{"compound": "Cs2KZn3As3", "space_group": "No. 193", "method": "r2SCAN+rVV10", "mass density [g/cm3]": 4.63, "decomposition energy ΔEd (compound minus competing phases) [meV atom⁻¹]": 21, "cohesion energy [eV/atom]": 2.42}
{"compound": "BaMnON", "space_group": "Cmcm", "method": "r²SCAN", "enthalpy of formation [eV/atom]": -1.59}
{"compound": "Ti4Fe9Ga3", "space_group": "No. 221", "method": "GGA-PBE", "magnetic moment [μ_B/atom]": 0.00}
{"compound": "coesite (SiO2)", "space_group": "C2/c", "method": "r2SCAN0", "calculated E_gap [eV]": 9.00, "experiment": "SiO2 (amorphous, fused silica): band gap = 9.0 eV (298 K)"}